DFT results

cubic ZrLi in Pm-3m, #221 by GGA-PBEsol => density 4.448 g/cm³, mean distance to the nearest neighbour 2.877 Å, lattice constant a 3.322 Å, mean distance from the Li site to its 8 nearest neighbours 2.877 Å
tetragonal NbRh2Al in P4/mmm, #123 by GGA-PBEsol => density 9.507 g/cm³, mean distance to the nearest neighbour 2.615 Å, lattice constant a 2.868 Å, lattice constant c 6.914 Å, mean distance from the Rh site to its 14 nearest neighbours 2.838 Å